Task: estimate the r2SCAN meta-GGA result for In3Lu [Pm-3m, #221].
Answer: shear modulus 24.7 GPa, Young's modulus 65.4 GPa, Poisson ratio 0.33, density 9.09 g/cm³, hydrostatic bulk modulus 62.4 GPa and universal anisotropy index 0.02

Task: estimate the r2SCAN meta-GGA result for AlTi4C2Sb [P-6m2, #187].
Answer: shear modulus 99.1 GPa, Young's modulus 242 GPa, Poisson ratio 0.22, density 5.25 g/cm³, hydrostatic bulk modulus 145 GPa and universal anisotropy index 0.03

Task: estimate the r2SCAN meta-GGA result for TaMgLaCaO6 [Pc, #7].
Answer: shear modulus 83.8 GPa, Young's modulus 213 GPa, Poisson ratio 0.27, density 6.47 g/cm³, hydrostatic bulk modulus 153 GPa and universal anisotropy index 0.08

Q: What does r2SCAN meta-GGA give for LaMgGeF [P4/nmm]?
A: The shear modulus is 49.0 GPa, the Young's modulus is 121 GPa, the Poisson ratio is 0.23, the density is 5.26 g/cm³, the hydrostatic bulk modulus is 75.0 GPa and the universal anisotropy index is 0.33.

Q: What does r2SCAN+rVV10 give for C10H14B2Cl4N2O4Pt [P-1]?
A: The shear modulus is 6.1 GPa, the Young's modulus is 16.2 GPa, the Poisson ratio is 0.34, the density is 2.36 g/cm³, the hydrostatic bulk modulus is 14.3 GPa and the universal anisotropy index is 9.5.

As measured, NaHF2 (R-3m) has a density of 2.14 g/cm³.
Q: What does r2SCAN meta-GGA give for NaHF2 [R-3m]?
A: The shear modulus is 10.2 GPa, the Young's modulus is 28.1 GPa, the Poisson ratio is 0.38, the density is 2.21 g/cm³, the hydrostatic bulk modulus is 34.6 GPa and the universal anisotropy index is 3.4.

Q: What does r2SCAN meta-GGA give for ScMn6Ge6 [P6/mmm]?
A: The shear modulus is 101 GPa, the Young's modulus is 243 GPa, the Poisson ratio is 0.21, the density is 7.32 g/cm³, the hydrostatic bulk modulus is 139 GPa and the universal anisotropy index is 0.09.

Task: estimate the r2SCAN meta-GGA result for AuNiSb2 [P-3m1, #164].
Answer: shear modulus 28.8 GPa, Young's modulus 79.1 GPa, Poisson ratio 0.37, density 10.2 g/cm³, hydrostatic bulk modulus 103 GPa and universal anisotropy index 0.73

Task: estimate the r2SCAN meta-GGA result for ordered BaAg2Sb0.5As1.5 [P-4m2, #115].
Answer: shear modulus 22.3 GPa, Young's modulus 59.8 GPa, Poisson ratio 0.34, density 7.18 g/cm³, hydrostatic bulk modulus 62.5 GPa and universal anisotropy index 0.11

Q: What does r2SCAN+U give for FeSr3O4F [I4/mcm, #140]?
A: The shear modulus is 52.3 GPa, the Young's modulus is 132 GPa, the Poisson ratio is 0.27, the density is 5.07 g/cm³, the hydrostatic bulk modulus is 93.2 GPa and the universal anisotropy index is 0.08.

Task: estimate the r2SCAN meta-GGA result for Pd2Ni2Zr2HfAs4 [Pm, #6].
Answer: shear modulus 62.1 GPa, Young's modulus 162 GPa, Poisson ratio 0.31, density 8.74 g/cm³, hydrostatic bulk modulus 138 GPa and universal anisotropy index 0.11

Task: estimate the r2SCAN+rVV10 result for C26H6F10N2 [P-1, #2].
Answer: shear modulus 6.2 GPa, Young's modulus 16.5 GPa, Poisson ratio 0.33, density 1.80 g/cm³, hydrostatic bulk modulus 12.9 GPa and universal anisotropy index 12